Calculated properties

When ZnCo3F8 (space group P2/m) (uniaxial [010] strain of +3%) is calculated with PBE, the volume is 12.1 Å³/atom.

We ran GFN1-xTB (tight binding) on Ti2CN (space group R-3m) ((0001) biaxial strain, ε = +1.5%) and found that its volume is 9.7 Å³/atom.

We ran PBE on PbZrS (space group P4/nmm) (P = 0.5 GPa) and found that its volume is 22.5 Å³/atom.

When NiCo2RuSi8 (space group P4/mmm) is calculated with PBE, the volume is 13.5 Å³/atom.

When GeSi2O6 (space group C2) (+0.8% biaxial strain in the (001) plane) is calculated with rigid-ion Morse (force field), the volume is 14.0 Å³/atom.

We ran optB88-vdW on ReV2WS8 (space group P-6m2) and found that its volume is 18.0 Å³/atom.

We ran MACE-MPA-0+D3(BJ) (machine-learned potential) on GaAl2B2As5 (space group Imm2) (-1% uniaxial strain along [100]) and found that its volume is 18.6 Å³/atom.

When SnPbSr2O6 (space group Fm-3m) is calculated with SevenNet-0 (machine-learned potential), the volume is 14.9 Å³/atom.